At the MACE-MPA-0 (machine-learned potential) level, Ti6CN2O3 (No. 12) (remark: without LO-TO splitting) shows a highest-frequency Γ mode without LO–TO splitting of 588 1/cm.
At the HSE level, CaLa2Pt2 (101) (No. 127) (14.4 Å thin film) (remark: doubtful: it includes the strain energy of another functional's geometry) shows a surface energy per unit area of 1.0 J m-2.
At the GGA-PBEsol level, PdNi2B (001) (No. 63) (13.3 Å thin film) shows a work function of 4.3 eV.
According to LDA, AlNbO4 (110) (No. 15) (8.6 Å thin film) has a VBM depth below vacuum of 6.5 eV.
At the DD-PBE0 level, Na4RuH6 (No. 167) shows a theoretical largest energy gap near the Fermi level of 4.504 eV and a theoretical energy of the lowest unoccupied state relative to the highest occupied state of 4.504 eV.
According to LDA, La substituting for Ca in CaGa4 (I4/mmm) (1 in 9) has a near-Fermi-level density of states (DOS, window half-width ≈ 0.4 eV) of 0.263 states/eV per atom.
At the WC level, Hf4TaN4 (No. 87) (remark: doubtful: it includes the strain energy of another functional's geometry) shows an enthalpy of formation of -1.9 eV per atom.
At the WC level, La2Pt4Ga3Si (No. 21) shows a near-Fermi-level density of states (DOS, window half-width ≈ 0.4 eV) of 0.534 states/eV per atom.
At the SCAN level, ordered Hf0.5Zr0.5O (No. 150) shows a near-Fermi-level density of states (DOS, window half-width ≈ 0.4 eV) of 0.044 states/eV per atom.
According to HSE03, the neutral point defect v_S (site 2 of 3) in a sheet of Bi5SbS3Te6 (supercell size: 30 atoms) (remark: doubtful: the cells may differ in a second way, such as a distortion that only some of them made, so their differences needn't come from the stated change) has a theoretical largest energy gap near the Fermi level of 1.069 eV and a theoretical energy of the lowest unoccupied state relative to the highest occupied state of 1.069 eV.
At the HSE12s level, Pt2AuZn6 (010) (No. 12) (3.8 Å thin film) shows a theoretical VBM–CBM gap of 0.0 eV.
According to optPBE-vdW, Ti2RuAl3 (No. 194) has a near-Fermi-level density of states (DOS, window half-width ≈ 0.4 eV) of 0.948 states/eV per atom.
According to r²SCAN, KGeO6I (11-20) (No. 149) (10.1 Å thin film) has an E_vac − E_CBM of 5.4 eV.
According to optB88-vdW, the neutral point defect Pt_i in MgLaPt4Al2 (No. 166) (supercell size: 32 atoms) has a near-Fermi-level density of states (DOS, window half-width ≈ 0.4 eV) of 0.384 states/eV per atom.
According to LDA, a 2D form of SrPb2O2Cl2 (No. 12) (2-layer) has a theoretical VBM–CBM gap of 2.6 eV.
According to HISS, the neutral point defect v_Sc in ScCo2In (No. 123) (supercell size: 32 atoms) has a near-Fermi-level density of states (DOS, window half-width ≈ 0.4 eV) of 0.282 states/eV per atom.
At the r²SCAN level, the (10-10) surface of LiTl2TiCl6 (R-3) (8.0 Å film) (remark: doubtful: the smearing may have much effect on the result) shows a largest local magnetic moment (spin contribution) of 0.908 μB.
At the r²SCAN level, the point defect S_Te (next to 6 Sn) in PbSnSeTe (No. 166) (1 of 8 replaced) (remark: doubtful: the cells may differ in a second way, such as a distortion that only some of them made, so their differences needn't come from the stated change) shows a unit-cell edge length a of 4.451 Å, a c-axis length of 43.19 Å, an average nearest-neighbor distance at the 6-coordinate dopant site of 3.097 Å and a lattice volume change on a per-atom basis of 0.511 %.
According to GGA-PBEsol, Au4Ag3Al (110) (No. 123) (6.3 Å thin film) has a surface energy per unit area of 1.1 J m-2.
At the r2SCAN+rVV10 level, CaCu2Si (10-10) (No. 194) (3.5 Å thin film) (remark: doubtful) shows a near-Fermi-level density of states (DOS, window half-width ≈ 0.2 eV) of 0.330 states/eV per atom.
At the GGA-PBEsol level, the (100) surface of Ca3Mg2Al7 (C2/m) (4.6 Å film) shows a mean nearest-neighbour distance of 2.872 Å, a film thickness (nucleus to nucleus) of 3.752 Å and a smallest interatomic separation of 2.721 Å.
At the GGA-PBEsol level, La2AgCu (100) (No. 31) (4.7 Å thin film) shows a near-Fermi-level density of states (DOS, window half-width ≈ 0.2 eV) of 1.218 states/eV per atom.
According to SevenNet-0 (machine-learned potential), a neutral Rb vacancy in RbMgBi (P4/nmm) (24-atom cell, from the pure elements) has a ΔE_f of 1.0 eV.
At the HSEsol level, LaGa3Al (100) (No. 107) (11.2 Å thin film) shows a near-Fermi-level density of states (DOS, window half-width ≈ 0.2 eV) of 0.266 states/eV per atom.
According to GGA-PBEsol, Rh2Co3Ni (No. 12) has an incompressibility of 238 GPa.
At the GGA-PBEsol level, the neutral point defect v_Cu in PtNiCu2 (No. 139) (supercell size: 32 atoms) (remark: doubtful) shows a M_tot per cell of 2.4 μB.
At the PBEsol+U level, PuOBr (100) (No. 129) (10.1 Å thin film) (remark: doubtful: it includes the strain energy of another functional's geometry) shows a surface energy per unit area of 0.8 J m-2.
At the PBEsol+D3(BJ) level, KN3 (R-3m) shows a theoretical VBM–CBM gap of 4.3 eV.
At the MS-B86bl level, RhCoCuAl3 (010) (No. 38) (10.4 Å thin film) (remark: doubtful: it includes the strain energy of another functional's geometry) shows a surface energy per unit area of 1.7 J m-2.
According to GGA-PBEsol, a (001)-oriented slab of Ti3In (~10 Å thick ({10-10} of the parent hexagonal lattice), outermost In replaced by Ga) has a work function of 4.0 eV.
At the HSE level, Mn2Fe3Ni2 (100) (No. 12) (14.8 Å thin film) (remark: not the ground state; doubtful: it includes the strain energy of another functional's geometry) shows a surface energy per unit area of 1.4 J m-2.
At the r²SCAN level, the neutral point defect v_Ga in Mn2FeGa (No. 225) (supercell size: 32 atoms) shows a near-Fermi-level density of states (DOS, window half-width ≈ 0.4 eV) of 0.864 states/eV per atom, a near-E_F spin polarization of -17.06 %, a M_tot per cell of 67.3 μB and a largest local magnetic moment (spin contribution) of 3.447 μB.